gaseous FCO⁺, singlet, cation of: fluoroformyl radical / ωB97X-D3(BJ) / r(C-O): 1.114 Å / r(C-F): 1.202 Å / θ_F-C-O: 180 degrees